First-principles data

At the r2SCAN level, a (110)-oriented Cu2 O5 Sc2 surface (Pna2_1, #33) shows a surface energy of 1.17 J/m2.

According to r2SCAN, the (211) surface of ZrTc (Pm-3m) has a surface energy of 2.54 J/m2.